Q: What does HSE12 give for Mo2NbSnS8 [Amm2, No. 38] (-1.6% uniaxial strain along [001])?
A: The near-Fermi-level density of states (DOS, window half-width ≈ 0.4 eV) is 0.201 states/eV per atom.

Q: What does DFT-r2SCAN give for TaVN2 [P-3m1, No. 164]?
A: The near-Fermi-level density of states (DOS, window half-width ≈ 0.4 eV) is 0.442 states/eV per atom.

Task: estimate the MS-B86bl result for Nb6V7 [R-3m, No. 166].
Answer: near-Fermi-level density of states (DOS, window half-width ≈ 0.4 eV) 1.064 states/eV per atom

Q: What does MS0 give for MgCdCu3Sn [P63mc, No. 186]?
A: The near-Fermi-level density of states (DOS, window half-width ≈ 0.4 eV) is 0.219 states/eV per atom.